First-principles data

Q: What does HSE06 ΔSCF on r2SCAN+rVV10 geometries give for a Cl atom (in Cl2Hf; bonded to Hf) of the adsorbed product of the step HfCl3* → HfCl2* + Cl* (earlier: HfCl4 dissociates at its bond to Cl) on pristine monoclinic ZrO2(-111) (adsorbed at a surface density of 0.75 × 10¹⁴ per cm²) (remark: its lab check passed, but had no case like this; the product may have lower forms)?
A: The EB(Cl 2p3/2) (adsorbate-free surface E_vac = 0, calibrated to one experimental line) is 204.05 eV.

Task: estimate the r2SCAN ΔSCF on r2SCAN+rVV10 geometries result for a Cl atom (bonded to Si; accepting an H bond from O) of intact adsorbed SiHCl3 on OH-terminated amorphous Al2O3 (7.2 OH nm⁻²) (adsorbed at a surface density of 0.90 × 10¹⁴ per cm²) (remark: its lab check passed, but had no case like this; one small patch, and a learned potential made the glass; the surface is metastable, as it has a lower form; at best metastable, as a reacted form is lower; a bond of the surface opens).
Answer: EB(Cl 2p3/2) (adsorbate-free surface E_vac = 0, calibrated to one experimental line) 203.65 eV

Task: estimate the RPBE ΔSCF on r2SCAN+rVV10 geometries result for a Cl atom (in BCl2; bonded to B, and to Ru of the surface; one of 2 alike) of reacted BCl3 (split into BCl2 (on Ru) and Cl (on Al and Ru)) on clean RuAl(110) (adsorbed at a surface density of 1.00 × 10¹⁴ per cm²) (remark: its lab check passed, but had no case like this; other products may be lower).
Answer: chlorine 2p3/2 electron binding energy below the Fermi level after calibration against a single experimental peak 199.23 eV

Task: estimate the PBEsol ΔSCF on r2SCAN+rVV10 geometries result for a Cl atom (no bond to the surface; accepting 4 H bonds from O) of reacted Si2Cl6 (split into Cl5Si2 (on O) and Cl (with no bond to the surface)) on OH-terminated amorphous HfO2 (6.7 OH nm⁻²) (adsorbed at a surface density of 0.84 × 10¹⁴ per cm²) (remark: its lab check passed, but had no case like this; one small patch, and a learned potential made the glass; other products may be lower).
Answer: EB(Cl 2p3/2) (adsorbate-free surface E_vac = 0, calibrated to one experimental line) 202.10 eV